DFT results

According to r²SCAN+rVV10, one Xe atom in compacted SiO2 glass (single-cell bottleneck in a ring containing 7 silicon and 7 oxygen atoms, center-to-nearest-atom distance 1.89 Å in the pristine glass, closest approach 2.73 Å between Xe and O, evaluated at the transition state) (remark: the glass is a bond-switching model) has a q_Bader(Xe) of 0.06 e, a max. atomic displ. (host atoms) of 0.88 Å and a distortion energy of the glass matrix of 2.17 eV.
At the r²SCAN+rVV10 level, one Xe atom in SiCO glass without hydrogen (carbon content 9 at.%, represented by Si42C10O64) (most favorable site in one cell, center to nearest glass atom 3.43 Å before insertion, shortest contact after insertion 3.47 Å for Xe–O, no thermal motion) (remark: the glass is a bond-switching model) shows a q_Bader(Xe) of 0.03 e, a max. atomic displ. (host atoms) of 0.04 Å and a distortion energy of the glass matrix of 0.00 eV.